Simulation summary

| Formula | Space group | System | Theory | Remark | Result |
|---|---|---|---|---|---|
| BaGa$_2$Se$_4$ | Cccm | K$_{Ba}$ | r²SCAN+rVV10 with HSE06 band edges | further charges may be stable | transition level above valence band (0/-1) 0.34 eV; transition level below conduction band (0/-1) 2.47 eV |
| C-type yttrium oxide | - | C$_{i}$ | r²SCAN with HSE06 band edges | - | transition level above valence band (+2/+1) 3.00 eV; transition level below conduction band (+2/+1) 2.65 eV; transition level above valence band (+1/0) 3.55 eV; transition level below conduction band (+1/0) 2.10 eV; transition level above valence band (0/-1) 3.72 eV; transition level below conduction band (0/-1) 1.93 eV |
| AgCd$_2$InSe$_4$ | I$\bar{4}$2m | Y$_{Cd}$ | r²SCAN+rVV10 with HSE06 band edges | - | transition level above valence band (+1/0) 1.18 eV; transition level below conduction band (+1/0) 0.01 eV |
| Cu2O | Pn-3m | N on O's site | r²SCAN with HSE06 band edges | - | transition level above valence band (0/-1) 0.25 eV; transition level below conduction band (0/-1) 1.78 eV |
| orthorhombic barium orthosilicate | Pnma | Ba$_{i}$ | r²SCAN with HSE06 band edges | further charges may be stable | transition level above valence band (+1/0) 5.29 eV; transition level below conduction band (+1/0) 1.13 eV |
| K$_2$MgH$_4$ | I4/mmm | Mn$_{Mg}$ | r²SCAN with HSE06 band edges | - | transition level above valence band (+3/+1) 0.82 eV; transition level below conduction band (+3/+1) 3.69 eV; transition level above valence band (+1/0) 1.85 eV; transition level below conduction band (+1/0) 2.66 eV; transition level above valence band (0/-1) 4.48 eV; transition level below conduction band (0/-1) 0.03 eV |
| gahnite (zinc aluminate) | - | Vac$_{Al}$ | r²SCAN with HSE06 band edges | - | transition level above valence band (-2/-3) 2.97 eV; transition level below conduction band (-2/-3) 3.01 eV |
| Bi$_3$Al$_5$O$_{12}$ | Ia$\bar{3}$d | Al$_{i}$ | r²SCAN with HSE06 band edges | further charges may be stable | transition level above valence band (+3/+1) 3.07 eV; transition level below conduction band (+3/+1) 1.29 eV |
| Pa$_3$Rh$_3$Sb$_4$ | I$\bar{4}$3d | Vac$_{Sb}$ | HSE06 | - | transition level above valence band (+2/+1) 0.34 eV; transition level below conduction band (+2/+1) 0.57 eV |
| Ca$_4$Nb$_2$O$_9$ | P2$_1$/c | Vac$_{Ca}$, site 4e at 0.41 0.05 0.16 | r²SCAN with HSE06 band edges | By its imaginary polar vibration the perfect crystal would distort at 0 K, and these numbers are for the undistorted form | transition level above valence band (-1/-2) 1.47 eV; transition level below conduction band (-1/-2) 3.13 eV |
| Ca2(C2O4)Cl2·2H2O | C2/m | C vacancy | r²SCAN with HSE06 band edges | further charges may be stable | transition level above valence band (+1/0) 1.43 eV; transition level below conduction band (+1/0) 3.83 eV |
| scandium carbodiimide | R$\bar{3}$c | Sc$_{i}$ | HSE06 | - | transition level above valence band (-1/-3) 3.96 eV; transition level below conduction band (-1/-3) 0.70 eV |